Relaxed structures from a DFT study of Si on C's site near the interface of nitrided SiO2 on the polar faces of 4H-SiC

They can include metastable forms and reference structures, such as a clean host or a free molecule. Learned potentials proposed many of the starting structures, and made any amorphous part.

A periodic cell (C82H3N13O62Si123, charge +4), relaxed in r2SCAN:
283
Lattice="11.0972 0 0 -0.4268 11.089 0 -0.4669 -0.38 26.8402" pbc="T T T"
Si 5.074 7.734 0.137
C 7.99 0.688 0.544
C 6.44 6.434 0.512
C 2.039 2.061 0.701
C 0.248 7.943 0.652
C 10.157 2.945 0.78
N 5.013 1.377 0.922
N 4.215 4.299 0.939
C 1.258 5.078 0.878
N 8.415 8.784 0.874
N 10.56 10.977 0.9
N 7.115 3.592 0.97
N 9.288 5.812 0.985
N 5.411 9.368 1.013
N 2.469 10.257 0.956
C 3.626 7.379 1.174
Si 9.747 1.145 1.293
Si 6.698 1.896 1.339
Si 3.751 2.611 1.326
Si 8.091 7.061 1.318
Si 2.063 8.54 1.319
Si 10.095 9.298 1.293
Si 7.184 9.998 1.269
Si 1.576 0.344 1.352
Si 0.789 3.348 1.411
Si 8.809 4.128 1.405
Si 5.862 4.77 1.353
Si 3.002 5.573 1.359
Si -0.12 6.25 1.442
Si 4.081 10.815 1.387
Si 4.845 8.113 2.521
C 9.679 1.151 3.207
C 6.714 1.869 3.237
C 3.706 2.645 3.242
C 8.017 7.037 3.223
C 1.885 8.549 3.24
C 10.088 9.265 3.212
C 7.115 10.053 3.183
C 1.563 0.407 3.251
C 0.742 3.353 3.288
C 8.839 4.095 3.283
C 5.881 4.854 3.253
C 2.879 5.593 3.286
C -0.107 6.3 3.305
C 4.114 10.836 3.264
Si 6.263 0.174 3.898
Si 3.245 0.951 3.899
Si 0.286 1.632 3.884
Si 8.412 2.37 3.885
Si 5.425 3.08 3.888
Si 2.428 3.842 3.918
Si 10.548 4.579 3.914
Si 7.584 5.331 3.908
Si 1.575 6.821 3.919
Si 9.714 7.548 3.889
Si 6.843 8.301 3.857
Si 3.492 9.2 3.945
Si 0.656 9.785 3.886
Si 8.84 10.521 3.855
Si 4.531 5.813 3.996
C 6.684 8.287 5.737
C 6.263 0.154 5.786
C 3.275 0.904 5.79
C 0.287 1.626 5.777
C 8.405 2.366 5.779
C 5.427 3.114 5.778
C 2.437 3.853 5.798
C 10.543 4.586 5.796
C 7.557 5.336 5.789
C 4.576 6.07 5.796
C 1.577 6.815 5.805
C 9.677 7.552 5.78
C 3.68 9.041 5.798
C 0.703 9.763 5.782
C 8.821 10.497 5.754
Si 1.563 0.395 6.409
Si 9.68 1.127 6.398
Si 6.706 1.878 6.419
Si 3.718 2.626 6.42
Si 0.722 3.35 6.412
Si 8.835 4.093 6.405
Si 5.874 4.825 6.436
Si 2.84 5.578 6.431
Si -0.142 6.317 6.412
Si 7.979 7.052 6.417
Si 4.981 7.812 6.401
Si 1.972 8.535 6.446
Si 10.099 9.273 6.417
Si 7.118 10.019 6.404
Si 4.128 10.769 6.434
C 1.573 0.385 8.287
C 9.679 1.119 8.275
C 6.696 1.88 8.306
C 3.725 2.623 8.296
C 0.726 3.354 8.291
C 8.819 4.105 8.277
C 5.842 4.838 8.311
C 2.87 5.581 8.297
C -0.145 6.326 8.287
C 7.97 7.061 8.304
C 4.981 7.795 8.289
C 1.99 8.532 8.331
C 10.105 9.275 8.307
C 7.114 10.005 8.294
C 4.127 10.749 8.318
Si -0.127 -0.092 8.944
Si 7.979 0.64 8.938
Si 2.025 2.097 8.899
Si 10.085 2.85 8.874
Si 7.13 3.605 8.946
Si 1.152 5.109 8.897
Si 9.26 5.817 8.939
Si 6.266 6.562 8.946
Si 8.404 8.785 8.945
Si 5.411 9.51 8.95
Si 4.992 1.384 8.952
Si 4.14 4.342 8.957
Si 3.279 7.297 8.962
Si 0.277 8.035 8.964
Si 2.419 10.255 8.968
C 10.072 2.852 10.722
C -0.12 -0.081 10.846
C 7.976 0.647 10.833
C 4.983 1.384 10.84
C 2.037 2.083 10.761
C 7.13 3.614 10.835
C 1.154 5.125 10.755
C 9.26 5.817 10.837
C 6.264 6.562 10.838
C 8.404 8.796 10.835
C 5.403 9.497 10.846
C 4.139 4.346 10.859
C 3.272 7.287 10.862
C 0.266 8.032 10.864
C 2.412 10.248 10.87
Si 0.71 3.361 11.168
Si 1.573 0.414 11.529
Si 9.694 1.164 11.458
Si 6.687 1.894 11.463
Si 3.691 2.623 11.486
Si 8.852 4.086 11.461
Si 5.851 4.843 11.499
Si 2.83 5.56 11.506
Si -0.138 6.296 11.509
Si 7.976 7.069 11.454
Si 4.972 7.769 11.513
Si 1.968 8.516 11.502
Si 10.104 9.301 11.497
Si 7.105 10.017 11.474
Si 4.126 10.747 11.481
C 0.736 3.328 12.89
C 9.719 1.18 13.35
C 6.681 1.895 13.322
C 7.993 7.071 13.309
C 3.686 2.625 13.381
C 8.901 4.056 13.372
C 5.901 4.841 13.402
C 2.82 5.511 13.43
C -0.131 6.257 13.448
C 4.965 7.729 13.425
C 1.966 8.493 13.373
C 10.109 9.325 13.395
C 7.105 10.017 13.351
C 4.135 10.723 13.36
C 1.586 0.423 13.501
Si 0.344 1.853 13.932
Si 2.199 3.753 13.924
Si -0.382 4.399 13.945
Si 6.248 0.175 13.98
Si 3.323 0.903 14.036
Si 8.394 2.373 13.966
Si 5.413 3.143 14.03
Si 7.653 5.349 13.952
Si 9.664 7.604 13.987
Si 6.689 8.278 14.003
Si 3.674 8.999 13.954
Si 8.793 10.567 13.979
Si 4.536 5.973 14.092
Si 1.557 6.753 14.106
Si 0.71 9.753 14.107
C 0.725 3.315 15.22
H 6.699 8.27 15.48
O 3.632 0.975 15.645
O 8.384 2.197 15.594
O 7.941 5.473 15.552
O 3.485 8.957 15.566
O 8.548 10.75 15.602
N 6.3 0.418 15.707
O 4.517 5.664 15.711
N 9.493 7.8 15.684
N 5.368 3.106 15.772
N 0.743 9.429 15.833
N 1.639 6.807 15.859
Si 7.919 0.76 16.243
Si 5.051 1.464 16.325
H 0.709 3.288 16.308
Si 2.145 8.443 16.333
Si 8.977 6.339 16.456
O 10.355 5.456 16.658
Si -0.621 8.788 16.729
Si 4.999 4.494 16.774
Si 0.611 6.248 17.171
O 6.123 5.193 17.702
O 0.038 7.677 17.719
O 7.905 0.869 17.814
O 8.218 6.792 17.77
O 2.621 8.397 17.844
O 9.782 9.709 17.845
O 4.904 1.495 17.928
O 3.924 3.909 17.869
Si 6.865 6.358 18.542
O 1.173 5.627 18.566
O 5.948 7.677 18.722
Si 4.007 2.563 18.794
O 0.282 0.654 18.898
O 2.528 1.97 19.023
Si 7.619 0.359 19.322
Si 10.02 10.46 19.261
Si 2.477 8.828 19.389
O 6.01 10.335 19.351
O 2.069 10.39 19.37
Si 1.737 0.714 19.619
Si 5.532 8.832 19.784
O 8.569 10.796 19.81
O 7.427 5.783 19.93
Si 0.685 6.337 19.987
O 3.945 8.755 20.049
O 10.145 6.176 20.055
O 1.43 7.795 20.087
O 7.418 1.694 20.204
O 4.696 2.746 20.231
O -0.37 9.769 20.585
Si 8.815 5.489 20.706
O 8.913 3.869 20.853
O 1.469 0.794 21.23
O 6.256 8.459 21.18
O 1.187 5.571 21.326
Si 7.942 2.684 21.383
Si 5.148 2.503 21.756
Si 0.235 10.608 21.859
O 6.554 3.283 22.009
O 5.394 0.947 22.185
O 8.605 6.118 22.173
O 7.568 10.52 22.166
O 8.748 1.865 22.536
Si 6.683 9.23 22.513
O 3.956 2.991 22.719
O 10.556 -0.016 22.811
O 1.268 9.813 22.836
Si 1.353 5.727 22.91
Si 9.017 0.343 23.011
O 2.548 6.813 23.26
Si 7.786 6.664 23.415
O 7.557 8.246 23.42
O 5.4 9.717 23.377
O 1.817 4.298 23.482
O 6.288 5.975 23.509
Si 5.292 0.139 23.581
O 0.01 6.193 23.705
O 3.759 0.026 24.015
Si 3.156 3.576 23.966
Si 2.02 10.215 24.212
O 8.656 0.025 24.587
O 4.228 4.605 24.662
O 8.65 6.405 24.736
O 6.142 0.857 24.797
Si 5.361 5.703 24.763
Si 2.666 7.264 24.802
O 2.652 2.478 25.048
Si 10.186 6.047 25.033
O 2.452 8.848 24.984
O 1.52 0.043 25.18
O -0.055 2.089 25.193
O 4.479 7.153 25.285
O 8.274 2.393 25.363
O 10.097 4.462 25.443
Si 7.617 0.881 25.481
Si 1.428 1.593 25.646
Si 9.768 2.913 25.779
O 2.071 6.287 25.847
O 6.348 5.539 26.04
O -0.426 7.221 26.107
H 0.83 4.716 26.629

A periodic cell (C82H3N13O62Si123, charge +3, net moment 1 μB), relaxed in r2SCAN:
283
Lattice="11.0972 0 0 -0.4268 11.089 0 -0.4669 -0.38 26.8402" pbc="T T T"
Si 5.07 7.895 0.234
C 8.005 0.714 0.545
Si 5.938 4.79 0.487
C 3.263 7.288 0.555
C 2.057 2.075 0.688
C 0.199 7.959 0.666
N 5.423 9.549 0.722
C 10.15 2.958 0.799
N 4.259 4.307 0.846
N 5.037 1.379 0.908
C 1.255 5.068 0.863
C 6.287 6.676 0.926
N 8.411 8.813 0.864
N 2.475 10.257 0.918
N 10.571 10.989 0.898
N 7.132 3.616 0.969
N 9.261 5.833 0.988
Si 7.133 10.026 1.212
Si 1.601 0.349 1.34
Si 9.75 1.154 1.303
Si 3.798 2.608 1.31
Si 8.109 7.117 1.296
Si 2.02 8.563 1.275
Si 10.086 9.318 1.294
Si 4.154 10.756 1.294
Si 6.708 1.915 1.353
Si 0.789 3.339 1.415
Si 8.798 4.141 1.436
Si 3.01 5.517 1.381
Si -0.125 6.255 1.45
Si 5.976 6.659 2.716
C 1.612 0.387 3.234
C 9.71 1.146 3.209
C 6.736 1.889 3.236
C 3.755 2.63 3.217
C 8.002 7.039 3.25
C 2.037 8.475 3.193
C 10.144 9.242 3.204
C 7.155 10.074 3.152
C 4.201 10.716 3.202
C 0.756 3.325 3.283
C 8.857 4.093 3.304
C 2.861 5.527 3.271
C -0.101 6.288 3.304
C 5.902 4.943 3.44
Si 6.309 0.177 3.89
Si 3.311 0.907 3.881
Si 0.318 1.61 3.893
Si 8.439 2.358 3.908
Si 5.465 3.139 3.878
Si 2.441 3.802 3.917
Si 10.577 4.557 3.937
Si 1.597 6.773 3.919
Si 9.741 7.542 3.921
Si 0.733 9.763 3.882
Si 8.877 10.521 3.854
Si 7.64 5.284 4.038
Si 6.86 8.418 3.96
Si 3.565 9.171 3.957
Si 4.433 5.873 4.125
C 6.301 0.156 5.778
C 3.32 0.892 5.767
C 0.323 1.612 5.776
C 8.437 2.366 5.791
C 5.457 3.121 5.773
C 2.465 3.844 5.796
C 10.572 4.575 5.807
C 1.601 6.795 5.8
C 9.705 7.547 5.79
C 6.721 8.3 5.806
C 3.724 9.023 5.774
C 0.749 9.745 5.766
C 8.853 10.492 5.751
C 7.602 5.34 5.87
C 4.559 6.077 5.909
Si 1.605 0.385 6.412
Si 9.713 1.124 6.416
Si 6.732 1.885 6.434
Si 3.754 2.621 6.425
Si 0.753 3.338 6.431
Si -0.117 6.306 6.436
Si 10.134 9.272 6.429
Si 7.156 10.034 6.448
Si 4.174 10.772 6.439
Si 8.872 4.085 6.459
Si 5.882 4.825 6.477
Si 2.849 5.561 6.493
Si 8.018 7.061 6.474
Si 5.011 7.804 6.462
Si 2.001 8.511 6.453
C 1.605 0.378 8.278
C 9.709 1.116 8.282
C 6.724 1.879 8.311
C 3.752 2.618 8.291
C 0.752 3.347 8.297
C 8.851 4.097 8.309
C 5.866 4.833 8.338
C 2.878 5.57 8.335
C -0.12 6.321 8.298
C 8.001 7.064 8.338
C 5.007 7.8 8.324
C 2.023 8.523 8.327
C 10.137 9.274 8.308
C 7.145 10.014 8.317
C 4.158 10.742 8.312
Si 2.052 2.093 8.908
Si 10.114 2.845 8.901
Si 1.166 5.102 8.931
Si -0.097 -0.091 8.956
Si 8.006 0.649 8.962
Si 5.016 1.386 8.961
Si 7.152 3.604 8.973
Si 4.158 4.336 8.983
Si 9.285 5.816 8.971
Si 6.289 6.563 8.978
Si 3.3 7.292 8.99
Si 0.303 8.034 8.977
Si 8.432 8.792 8.972
Si 5.439 9.516 8.977
Si 2.445 10.252 8.975
C 10.101 2.847 10.739
C 8.003 0.65 10.846
C 5.007 1.382 10.843
C 2.058 2.083 10.76
C 1.171 5.12 10.776
C 8.43 8.797 10.85
C -0.094 -0.082 10.85
C 7.153 3.611 10.851
C 4.158 4.342 10.873
C 9.284 5.816 10.856
C 6.287 6.561 10.856
C 3.292 7.286 10.878
C 0.292 8.032 10.872
C 5.429 9.501 10.86
C 2.438 10.245 10.872
Si 0.745 3.346 11.186
Si 1.602 0.41 11.527
Si 9.724 1.157 11.469
Si 6.714 1.887 11.47
Si 3.716 2.614 11.489
Si 8.88 4.077 11.475
Si 5.877 4.836 11.508
Si 2.854 5.554 11.518
Si -0.111 6.291 11.524
Si 8.002 7.065 11.467
Si 4.998 7.768 11.522
Si 1.996 8.513 11.511
Si 10.133 9.298 11.505
Si 7.135 10.016 11.484
Si 4.154 10.742 11.486
C 0.744 3.343 12.905
C 6.695 1.898 13.329
C 8.006 7.075 13.321
C 9.737 1.185 13.36
C 3.699 2.625 13.386
C 8.911 4.067 13.387
C 5.911 4.847 13.409
C 2.833 5.519 13.441
C 4.978 7.739 13.432
C 1.978 8.503 13.385
C 10.123 9.33 13.405
C 7.122 10.024 13.362
C 4.149 10.727 13.365
C 1.602 0.43 13.504
C -0.12 6.27 13.464
Si 0.37 1.853 13.93
Si 2.225 3.751 13.918
Si -0.363 4.399 13.937
Si 6.267 0.174 13.97
Si 3.343 0.901 14.022
Si 8.416 2.373 13.958
Si 5.432 3.141 14.013
Si 7.665 5.348 13.95
Si 9.683 7.603 13.985
Si 6.707 8.28 13.999
Si 3.693 9 13.95
Si 8.814 10.57 13.978
Si 4.557 5.978 14.074
Si 1.577 6.751 14.099
Si 0.728 9.76 14.095
C 0.751 3.315 15.226
H 6.713 8.274 15.478
O 3.641 0.976 15.641
O 8.396 2.206 15.594
O 7.929 5.483 15.562
O 3.495 8.961 15.569
O 8.562 10.756 15.611
N 6.31 0.42 15.708
O 4.542 5.69 15.707
N 9.494 7.809 15.691
N 5.38 3.114 15.767
N 0.745 9.445 15.838
N 1.638 6.816 15.869
Si 7.928 0.77 16.228
Si 5.06 1.47 16.304
H 0.739 3.289 16.315
Si 2.145 8.455 16.316
Si 8.968 6.351 16.453
Si 5.002 4.507 16.745
O 10.342 5.468 16.682
Si -0.621 8.804 16.72
Si 0.6 6.269 17.162
O 6.1 5.2 17.725
O 0.028 7.697 17.732
O 7.904 0.891 17.808
O 3.903 3.932 17.832
O 8.207 6.794 17.781
O 2.615 8.424 17.839
O 4.89 1.505 17.914
O 9.774 9.72 17.852
Si 6.841 6.383 18.53
O 1.128 5.666 18.593
Si 3.988 2.587 18.742
O 5.931 7.712 18.712
O 0.258 0.689 18.896
O 2.506 2.012 19.01
Si 9.997 10.492 19.248
Si 7.606 0.399 19.309
Si 2.463 8.873 19.367
O 2.059 10.437 19.363
O 6.001 10.368 19.369
Si 1.719 0.754 19.598
O 8.982 -0.246 19.82
Si 5.514 8.862 19.772
O 7.37 5.844 19.956
Si 0.618 6.431 19.963
O 3.926 8.795 20.049
O 10.075 6.261 20.085
O 1.399 7.868 20.083
O 7.392 1.736 20.197
O 4.68 2.782 20.183
O -0.395 9.809 20.588
Si 8.756 5.548 20.726
O 8.864 3.925 20.879
O 1.456 0.838 21.218
O 6.227 8.477 21.18
O 1.1 5.698 21.334
Si 7.889 2.729 21.381
Si 5.098 2.536 21.706
Si 0.212 10.659 21.843
O 6.489 3.334 21.998
O 5.403 0.999 22.161
O 8.534 6.138 22.221
O 7.557 10.525 22.177
O 8.681 1.898 22.541
Si 6.643 9.254 22.511
O 3.837 2.971 22.627
O 10.538 0.051 22.8
O 1.248 9.86 22.829
Si 1.17 5.752 22.917
Si 8.991 0.379 23.005
O 5.347 9.761 23.348
O 1.543 4.247 23.364
Si 7.688 6.679 23.445
O 2.353 6.812 23.395
O 6.194 6.001 23.525
O 7.476 8.263 23.456
Si 5.285 0.198 23.556
O -0.146 6.216 23.74
Si 2.936 3.579 23.787
O 3.735 0.157 23.949
Si 2.036 10.303 24.167
O 3.813 4.847 24.314
O 8.646 0.048 24.584
Si 5.174 5.57 24.648
O 6.134 0.877 24.791
O 8.491 6.389 24.815
Si 2.814 7.393 24.793
O 2.6 8.961 24.919
O 2.562 2.539 24.971
Si 10.045 6.051 25.073
O 1.521 0.07 25.169
O -0.093 2.096 25.209
O 4.512 7.108 25.305
O 8.247 2.405 25.372
Si 7.604 0.89 25.492
O 10.03 4.468 25.462
Si 1.4 1.618 25.643
Si 9.732 2.912 25.805
O 5.845 4.648 25.758
O 2.195 6.611 26.072
O -0.44 7.191 26.107
H 0.807 4.683 26.612

A periodic cell (C82H3N13O62Si123, charge +2), relaxed in r2SCAN:
283
Lattice="11.0972 0 0 -0.4268 11.089 0 -0.4669 -0.38 26.8402" pbc="T T T"
Si 5.06 7.908 0.239
C 8 0.72 0.549
C 3.253 7.29 0.55
Si 5.924 4.838 0.584
C 2.051 2.074 0.692
C 0.195 7.96 0.676
N 5.417 9.563 0.722
C 10.14 2.96 0.801
N 5.03 1.387 0.912
N 4.24 4.312 0.859
C 1.241 5.066 0.863
N 8.41 8.814 0.885
N 2.471 10.257 0.921
N 10.569 10.992 0.902
N 7.125 3.63 0.983
N 9.25 5.836 0.99
C 6.248 6.723 1.005
Si 7.139 10.025 1.231
Si 1.598 0.347 1.349
Si 9.747 1.156 1.31
Si 3.792 2.614 1.319
Si 2.012 8.56 1.283
Si 10.082 9.317 1.31
Si 4.153 10.76 1.303
Si 6.702 1.93 1.359
Si 0.778 3.338 1.42
Si 8.792 4.154 1.448
Si 2.993 5.514 1.396
Si 8.099 7.121 1.406
Si -0.138 6.255 1.461
Si 5.627 6.917 2.743
C 1.624 0.39 3.24
C 9.706 1.148 3.214
C 6.728 1.906 3.239
C 3.752 2.627 3.223
C 2.026 8.467 3.196
C 10.176 9.261 3.217
C 7.17 10.069 3.162
C 4.208 10.695 3.203
C 0.735 3.308 3.287
C 8.844 4.107 3.311
C 2.813 5.476 3.282
C -0.071 6.279 3.311
C 8.166 7.064 3.296
C 5.88 5.05 3.417
Si 6.316 0.168 3.885
Si 3.327 0.893 3.878
Si 0.313 1.6 3.892
Si 8.435 2.373 3.904
Si 5.461 3.193 3.863
Si 2.413 3.775 3.919
Si 10.567 4.561 3.936
Si 1.601 6.756 3.918
Si 9.805 7.55 3.933
Si 6.927 8.342 3.919
Si 3.61 9.088 3.916
Si 0.753 9.764 3.881
Si 8.882 10.516 3.852
Si 7.628 5.372 3.992
Si 4.362 5.829 4.139
C 6.308 0.153 5.776
C 3.33 0.888 5.767
C 0.326 1.608 5.779
C 8.44 2.367 5.79
C 5.461 3.13 5.765
C 2.461 3.836 5.802
C 10.574 4.576 5.811
C 1.608 6.791 5.805
C 9.735 7.552 5.81
C 6.737 8.293 5.797
C 3.737 9.01 5.76
C 0.765 9.745 5.769
C 8.863 10.489 5.754
C 7.603 5.351 5.853
C 4.546 6.072 5.915
Si 1.614 0.383 6.406
Si 9.714 1.121 6.41
Si 6.734 1.885 6.419
Si 3.761 2.619 6.415
Si 0.75 3.335 6.43
Si 8.866 4.094 6.442
Si -0.107 6.307 6.439
Si 5.028 7.8 6.442
Si 2.018 8.509 6.442
Si 10.15 9.273 6.429
Si 7.163 10.02 6.432
Si 4.181 10.758 6.422
Si 5.891 4.834 6.461
Si 2.847 5.556 6.499
Si 8.031 7.066 6.462
C 1.612 0.377 8.279
C 9.713 1.115 8.281
C 6.727 1.879 8.305
C 3.758 2.615 8.289
C 0.755 3.345 8.301
C 8.853 4.098 8.302
C 5.871 4.834 8.332
C 2.88 5.564 8.343
C -0.111 6.317 8.306
C 8.01 7.063 8.336
C 5.016 7.795 8.318
C 2.031 8.52 8.324
C 10.146 9.276 8.313
C 7.152 10.011 8.312
C 4.164 10.737 8.306
Si 2.057 2.091 8.902
Si 10.114 2.845 8.893
Si 1.17 5.099 8.932
Si -0.092 -0.09 8.951
Si 8.009 0.646 8.951
Si 5.021 1.381 8.95
Si 7.156 3.604 8.961
Si 4.165 4.334 8.975
Si 9.29 5.815 8.964
Si 6.298 6.562 8.968
Si 3.309 7.29 8.982
Si 0.312 8.033 8.973
Si 8.439 8.791 8.964
Si 5.446 9.511 8.965
Si 2.453 10.248 8.966
C 10.104 2.846 10.736
C -0.089 -0.083 10.85
C 8.007 0.648 10.842
C 5.011 1.378 10.839
C 2.063 2.082 10.758
C 7.157 3.609 10.847
C 1.175 5.116 10.78
C 8.435 8.795 10.848
C 4.164 4.339 10.871
C 9.288 5.813 10.855
C 6.292 6.559 10.853
C 3.298 7.284 10.876
C 0.298 8.03 10.873
C 5.434 9.498 10.856
C 2.443 10.242 10.87
Si 0.748 3.343 11.181
Si 1.608 0.408 11.52
Si 9.727 1.156 11.462
Si 6.718 1.885 11.462
Si 3.722 2.611 11.481
Si 8.883 4.076 11.468
Si 5.882 4.834 11.5
Si 2.86 5.551 11.512
Si -0.107 6.289 11.519
Si 8.007 7.063 11.46
Si 5.004 7.766 11.515
Si 2.002 8.51 11.506
Si 10.137 9.296 11.499
Si 7.139 10.014 11.476
Si 4.159 10.739 11.478
C 0.748 3.338 12.902
C 6.699 1.896 13.325
C 8.01 7.072 13.318
C 9.74 1.183 13.357
C 3.703 2.622 13.383
C 8.914 4.064 13.384
C 5.915 4.844 13.406
C 2.837 5.516 13.439
C 4.982 7.737 13.429
C 1.982 8.5 13.384
C 10.127 9.327 13.403
C 7.126 10.022 13.358
C 4.152 10.724 13.362
C 1.606 0.428 13.503
C -0.117 6.267 13.463
Si 0.373 1.85 13.926
Si 2.229 3.748 13.913
Si -0.36 4.396 13.932
Si 7.669 5.346 13.945
Si 3.698 8.997 13.947
Si 6.27 0.171 13.963
Si 3.346 0.898 14.016
Si 8.419 2.371 13.953
Si 5.436 3.139 14.006
Si 9.687 7.6 13.98
Si 6.712 8.278 13.993
Si 8.817 10.567 13.972
Si 4.562 5.976 14.069
Si 1.58 6.748 14.096
Si 0.732 9.757 14.09
C 0.754 3.313 15.223
H 6.718 8.274 15.473
O 3.643 0.973 15.638
O 8.397 2.203 15.591
O 7.932 5.48 15.56
O 3.499 8.956 15.569
O 8.564 10.753 15.607
N 6.312 0.416 15.704
O 4.546 5.688 15.704
N 9.498 7.806 15.689
N 5.383 3.111 15.764
N 0.748 9.444 15.837
N 1.638 6.811 15.87
Si 7.929 0.767 16.221
Si 5.062 1.467 16.299
H 0.742 3.288 16.312
Si 2.146 8.451 16.311
Si 8.968 6.351 16.45
Si 5.004 4.503 16.74
O 10.341 5.467 16.69
Si -0.618 8.802 16.715
Si 0.6 6.269 17.164
O 6.1 5.196 17.724
O 0.028 7.697 17.732
O 7.905 0.888 17.803
O 3.904 3.928 17.83
O 8.203 6.796 17.775
O 2.613 8.422 17.837
O 9.776 9.719 17.848
O 4.891 1.502 17.91
Si 6.839 6.381 18.526
O 1.124 5.665 18.598
Si 3.987 2.582 18.739
O 5.926 7.71 18.708
O 0.252 0.69 18.892
O 2.504 2.007 19
Si 9.994 10.489 19.245
Si 7.603 0.396 19.302
Si 2.458 8.871 19.364
O 2.051 10.435 19.357
O 5.996 10.366 19.359
Si 1.713 0.754 19.594
O 8.976 -0.255 19.813
Si 5.51 8.861 19.768
O 7.369 5.844 19.951
Si 0.613 6.428 19.971
O 3.922 8.796 20.045
O 10.07 6.259 20.088
O 1.396 7.866 20.083
O 7.391 1.733 20.188
O 4.673 2.774 20.183
O -0.397 9.812 20.584
Si 8.749 5.546 20.731
O 8.858 3.921 20.873
O 1.448 0.841 21.212
O 6.224 8.477 21.173
O 1.093 5.698 21.343
Si 7.883 2.725 21.378
Si 5.09 2.534 21.709
Si 0.206 10.663 21.844
O 6.484 3.334 21.987
O 5.402 0.999 22.161
O 8.52 6.132 22.222
O 7.556 10.516 22.175
O 8.672 1.891 22.533
Si 6.636 9.248 22.511
O 3.831 2.972 22.627
O 10.529 0.052 22.795
O 1.244 9.866 22.824
Si 1.171 5.753 22.929
Si 8.98 0.375 23.012
O 5.337 9.76 23.338
O 1.553 4.248 23.368
O 2.362 6.807 23.392
Si 7.68 6.666 23.458
O 7.46 8.25 23.451
Si 5.281 0.198 23.559
O 6.195 5.976 23.553
O -0.144 6.216 23.749
Si 2.941 3.577 23.803
O 3.729 0.158 23.94
Si 2.029 10.305 24.169
O 3.831 4.827 24.336
O 8.635 0.043 24.584
Si 5.174 5.576 24.693
O 6.133 0.873 24.788
O 8.497 6.393 24.815
Si 2.812 7.392 24.796
O 2.591 8.961 24.907
O 2.556 2.528 24.97
Si 10.046 6.051 25.089
O 1.511 0.072 25.162
O -0.1 2.095 25.211
O 4.502 7.121 25.292
O 8.245 2.401 25.365
Si 7.6 0.888 25.507
O 10.026 4.463 25.452
Si 1.391 1.617 25.654
Si 9.725 2.912 25.815
O 5.839 4.712 25.843
O 2.18 6.61 26.064
O -0.444 7.196 26.112
H 0.797 4.676 26.614
